DFT results

r2SCAN run on interstitial N at an asymmetric Σ75 (3 -4 0)/(2 -11 10) GB in fcc Cu, 52.2°, ML-potential energy ranking 1 of 90 (1 = lowest energy), solute loading 1.04 atoms per nm² (remark: not checked against measurements) finished: ΔE_seg (reference: solute at its most stable site in bulk Cu, negative = favourable) = -0.81 eV